DFT results

crystal & symmetry & functional & remark & E$_{form}$ [eV per atom] \\
\hline
BaNbO$_{6}$ScSr & R3, rhombohedral & SOGGA & doubtful: it includes the strain energy of another functional's geometry & -3.18 \\
La$_{2}$LuO$_{6}$Y & P$\bar{3}$m1, trigonal & vdW-DF-C09 & doubtful: it includes the strain energy of another functional's geometry & -3.56 \\
FeCu7 & I4/mmm & LDA & doubtful: it includes the strain energy of another functional's geometry & 0.11 \\
LaNiSi & I41md & HSE06 & - & -0.75 \\
C$_{3}$Ti$_{3}$Zr & Cmcm, orthorhombic & HSE06 & - & -0.90 \\
GePtSi & I$\bar{4}$, tetragonal & PBEsol & - & -0.41 \\
SrEu4Mg & P4/mmm & PBEsol & - & -0.03 \\
cobalt monogermanide (CoGe) & F$\bar{4}$3m, cubic & LDA & doubtful: it includes the strain energy of another functional's geometry & 0.50 \\